Simulation summary

According to HSE06 hybrid DFT, F on O's site next to interstitial H in monoclinic ZrO2 (P21/c) (charge +1, spin 1/2, on the O site with 3 Zr at a mean 2.09 Å, about C1 symmetry, nucleus: Zr with 7 O at 2.08 to 2.25 Å, 3.25 Å from the atom with the most spin) (remark: not checked against measurements; this charge is never the stable one) has a quadrupolar coupling constant of ⁹¹Zr of -14.8 MHz and an EFG asymmetry parameter η of 0.42. According to HSE06 on r2SCAN geometries, the O primary knock-on atom (PKA) in SiO2 (α-quartz phase, one run, 15.7 eV primary knock-on atom with 2 bonds to Si, 180 atoms, T = 0 K, initial velocity along [0.1 0.09 -0.19 1] at 54° to one of its bond vectors, aimed 1.3 Å off the Si atom 1.0 Å ahead) (remark: not checked against measurements) has a maximum potential energy along the trajectory relative to the perfect crystal of 13.33 eV. According to r2SCAN on HSE06 geometries, Ti_{Ga} in GaN (charge 0, spin 1/2, about Cs symmetry, nucleus: N with 3 Ga at 1.94 Å and 1 Ti at 2.04 Å, 2.04 Å from the atom with the most spin) (remark: in a test radical the isotropic part was over 25% off the all-electron value) has an isotropic hyperfine parameter A_iso of ¹⁴N of -2.41 MHz and a ¹⁴N dipolar HFCC A_dip (A∥ = A_iso + 2A_dip) of 0.73 MHz. At the RPBE//rev-vdW-DF2 level, the reaction Ti(C2H5)Cl3* + H* → TiCl3* + C2H6* on Al-terminated γ-TiAl(110) (remark: this method puts whole depositions too far uphill; may include the slab's own magnetism) shows a ΔE_rxn (species adsorbed separately) of -0.36 eV. At the r2SCAN+rVV10 level, AlN (wurtzite), La content 16.7% of cation sites (cell and ions relaxed to zero stress, single Al40La8N48 SQS cell) (remark: this method missed its lab check) shows an εxx^∞ (x ⊥ c) of 5.13 and an εzz^∞ (z ∥ c) of 5.25. According to PBE0-D3(BJ)//ωB97X-D3(BJ), the gas-phase ion-pair formation e⁻ + GeF4(NCMe) → GeF4⁻ + MeCN⁺ + e⁻ (NCMe: acetonitrile) (remark: not checked against measurements) has an Eth (thermochemical, 0 K) of 10.60 eV. According to r2SCAN meta-GGA, amorphous Ta36Si14N50 with one added B atom (relaxed from the largest voids, site-averaged) (remark: this method missed its lab check; a learned potential made the glass; the glass settled further at some sites; single hops understate the barrier to diffusion) has a lowest single-hop migration barrier of 1.40 eV and a saddle-point solution energy of the lowest-barrier hop vs. bulk B of 1.37 eV. At the PBE0-D3(BJ) level, gaseous PMe2(OEt) shows a R(P-C), central atom-ligand of 1.828 Å, a R(P-O), central atom-ligand of 1.654 Å, an intrinsic atomic orbital (IAO) charge of the central P atom of 0.80 e and a Bader charge of the central P atom of 1.82 e. According to rev-vdW-DF2, H2* + Cl* → HCl* + H* on Cu(111) has a H–H separation in the transition state of the bond undergoing scission of 1.08 Å, a hydrogen-chlorine distance in the activated complex (bond being formed) of 1.59 Å, a ν_imag of the transition state (magnitude, slab frozen) of 866 1/cm, a net charge on the adsorbate at the saddle point (Bader partitioning) of -0.46 e and a ZPVE correction to the forward barrier height of -0.05 eV. According to r2SCAN+rVV10, pyridine adsorbed on bare Ti(0001) (coverage 0.84 per nm², intact) (remark: the slab's magnetism is unchecked; the slab's magnetism is probably much exaggerated) has a shortest C_ads–Ti_surf bond distance of 2.26 Å, a shortest N_ads–Ti_surf bond distance of 2.09 Å, a largest change in carbon-carbon bond length on adsorption of 0.138 Å, a largest change in C-N bond length on adsorption of 0.134 Å and a largest change in C-H bond length on adsorption of 0.016 Å. At the r2SCAN+rVV10 level, Cl2/Ge(100)-(2×1)-H (one H bonded to each dimer atom) (molecularly adsorbed at 0.78 per nm²) (remark: at best metastable, as a reacted form is lower in r2SCAN+rVV10) shows a surface deformation energy of 0.03 eV, an adsorbate distortion energy of 0.07 eV, an interaction term of the adsorption energy, with adsorbate and surface in their deformed geometries of -0.41 eV, a ΔEc,nl on adsorption (nonlocal dispersion term) of -0.16 eV, a ZPE change on adsorption of 0.01 eV and an ω_max of the adsorbate (harmonic) of 372 1/cm. According to r2SCAN meta-GGA, He_{i} in TiN (Fm-3m) (energetically preferred site, He with 4 N and 4 Ti neighbors) has a Bader charge on He of -0.11 e and a V_Bader(He) of 3.1 Å³. At the r2SCAN meta-GGA level, amorphous Al2SiO5 with one added Li atom (charge state 0, averaged over the lowest-energy site in each cell) (remark: this method missed its lab check; a learned potential made the glass; charge or spin leaves the guest in some cells) shows a d_min(Li–X), X = any neighbouring atom of 1.96 Å. At the r2SCAN+rVV10//rev-vdW-DF2 level, the reaction CH2CCHCCH* → CHCCHCCH* + H* on Si-terminated PtSi(011) (axes b < a < c) (remark: the same calculation in rev-vdW-DF2 missed its lab check) shows an activation energy (Ea) relative to the adsorbed reactant state of 1.80 eV and a transition-state energy referenced to the vapor-phase reactant of -1.99 eV. According to r2SCAN meta-GGA, O interstitial in low-density amorphous InGaZnO4 (5.24 g/cm³) (at a site where it rests at charge 0 as a peroxide ion, with O bonded to Zn at 1.96 Å, Zn at 2.10 Å, In at 2.23 Å, and O bonded to Zn at 2.01 Å, In at 2.32 Å) (remark: a learned potential made the glass; not checked against measurements, and a related check on crystals missed; the RPA puts such levels lower in energy; one site in one model) has a transition level ε(0/2-) measured down from the CBM of 0.86 eV. According to ωB97M-V/SMD//B3LYP-D4, the second intermediate in the aqueous cleavage of the Al-O bond of Al(OH)2(H2O)-OSi(OH)3 (a cluster model of a silicate of Al) by two HF (3 further explicit waters, etchant at 1 mol/L, its parts already together, a path on which the metal first binds the new group; at this point: with the bond whole and a new group other than water on the metal) has a WBI(Al–O_leaving) of 0.47, an IAO atomic charge at the Al centre of 1.49 e and a q_IAO(leaving O) of -1.08 e.